Crystal  System  Method  Remark  Trap level Et(+1/0) referenced to EV of orthorhombic Hf₀.₅Zr₀.₅O₂ [eV]  Trap level Et(0/-1) referenced to EV of orthorhombic Hf₀.₅Zr₀.₅O₂ [eV]  Trap level Et(-1/-2) referenced to EV of orthorhombic Hf₀.₅Zr₀.₅O₂ [eV]
an O vacancy near the interface of orthorhombic Hf0.5Zr0.5O2(100) on amorphous SiO2  3.0 Å into the orthorhombic Hf0.5Zr0.5O2 from interface 1, at a site bonded to 2 Hf + 2 Zr  DFT-r2SCAN  one site in one model; the same calculation in HSE06 missed its lab check  3.41  4.24  4.32